Computed values

Q: What does LDA on r2SCAN+rVV10 geometries give for an isolated TiO2(001) slab of 6 cation planes built from the α-PbO2-like Pbcn phase (5 H2O adsorbed per side per 50 Å², (2×1) surface unit cell, indices of the 4.5 × 5.5 × 4.9 Å bulk cell) (remark: not checked against measurements; these methods wrongly put other TiO2 phases below rutile)?
A: The energy relative to the bulk rutile (P42/mnm) phase and free H2O at 0 K is -286.2 meV per cation and the energy of the crystal that it was cut from relative to the bulk rutile (P42/mnm) phase is -28.2 meV per cation.